Simulation summary

Compound & Space group & Functional & Bulk modulus B$_0$ [GPa] \\
\hline
ordered KRhSe$_{1.5}$S$_{0.5}$ & Cm & DFT-PBEsol & 61 \\
Sc$_4$Rh$_8$TlInAl$_2$ & I4/mmm & DFT-PBEsol & 174 \\